Compound & Space group & System & Theory & Remark & Result \\
\hline
a-InGaZnO$_{4}$ at a low density of 5.24 g/cm³ & - & In atom (neighbours O at 2.01, 2.05 and 2.08 Å; nearest metal In at 3.11 Å; 1.6 Å from the defect) at an O vacancy (charge +1; the missing O was bonded to 3 In and 1 Zn; nearest metals In at 1.6 Å, In at 2.0 Å, In at 2.8 Å, Zn at 2.8 Å and Zn at 3.3 Å) & HSE06 on r2SCAN geometries & not checked against measurements; a learned potential made the glass; this method's Ga and In couplings were 30 to 70% too small in two measured radicals; the isotropic part lacks core polarization; this form is never the stable one in HSE06 & ¹¹⁵In hyperfine tensor average (A$_{xx}$ + A$_{yy}$ + A$_{zz}$)/3 1426 MHz; A$_{min}$(¹¹⁵In) (hyperfine principal value of smallest magnitude) 1342 MHz; ¹¹⁵In A-tensor principal value (middle by absolute value) 1346 MHz; ¹¹⁵In hyperfine interaction along the principal axis of strongest coupling 1592 MHz \\
bare Ru(0001) slab & - & HfCl4 adsorbed on a full inhibitor layer of ethanol (bound by EtOH → C2H5O* + ½ H2; 5.7 per nm²), in-plane cell area 1.57 nm², pressure of the gas 10 Pa & transition-state theory on optB88-vdW//r2SCAN+rVV10 & not checked against measurements; it binds more strongly between the inhibitors; with estimated vibrations & lg θ$_{eq}$ for molecular adsorption at 250 °C, with no reactions considered -10.4 \\
amorphous HfO$_{2}$ surface bearing 6.7 OH groups per nm² & - & reaction Hf(NO3)4 → Hf(NO3)3* + NO3*, in-plane cell area 1.19 nm², pressure of the gas 10 Pa & transition-state theory on rev-vdW-DF2//r2SCAN+rVV10 & this method missed its lab check on sticking probabilities; a higher saddle may lie on the way; a lower, reacted state exists; one patch of a glass that a learned potential made; the product can fall back, so it assumes a further step that takes 1 s & log10 of the net rate per site in s⁻¹ at 150 °C, ignoring competing reactions 3.3; log10 of the net rate per site in s⁻¹ at 250 °C, ignoring competing reactions 2.9; log10 of the net rate per site in s⁻¹ at 350 °C, ignoring competing reactions 1.5; log10 of the net rate per site in s⁻¹ at 450 °C, ignoring competing reactions -0.8 \\
clean Si(111)-2×2 with adatoms & - & band of the Si-H stretch of SiH bonded to four Si (one mode per cell) at the reacting site after the step SiH3CH3(g) → SiH2CH3* + H* (at an adatom and the nearest rest atom (bare Si and bare Si)), computational cell 1.5 nm² in area & r2SCAN+rVV10 & the product may have lower forms & harmonic frequency ω 2108 cm-1; Morse estimate of the anharmonic vibrational wave number 2024 cm-1; harmonic vibrational frequency upon H-to-D isotopic substitution 1518 cm-1 \\
amorphous SiO$_{2}$ surface bearing 4.1 OH groups per nm² & - & bis(cyclopentadienyl)cobalt adsorbed on a full inhibitor layer of acetic acid (bound by AcOH + OH* → C2H3O2* + H2O; 3.4 per nm²), 1.45 nm² of surface per supercell & r2SCAN+rVV10 & one patch of a glass that a learned potential made; the slab has a lower form & minimum interatomic distance between H of the adsorbed molecule and O of the inhibitor layer 2.39 Å; height of the precursor Co atom above the topmost heavy atom of the undisturbed layer 0.6 Å; net QTAIM (Bader) charge of the adsorbed species 0.03 e \\
bare Mo(110) slab & - & reaction pyrrole → NC4H4* + H* (by N-H scission), 1.12 nm² of surface per supercell & r2SCAN+rVV10 & this method missed its lab check on barriers & activation energy E$_{a}$ referenced to the adsorbed state 0.92 eV; E$_{TS}$ relative to the separated reactants -1.58 eV \\
Si$_{2}$N$_{2}$O & Cmc2$_{1}$, No. 36 & substitutional nickel on the silicon site (NiSi), lowest-energy configuration for each charge state & HSE06 hybrid DFT & the supercell may bias an open shell's anisotropy; not checked against measurements & linear strain dependence of the formation energy under in-plane biaxial tension on (001), defect charge -1, Fermi level pinned at the valence band edge -151 meV/%; strain derivative of the defect formation energy under uniaxial tension along [100], charge state -1, Fermi level at the VBM -86 meV/% \\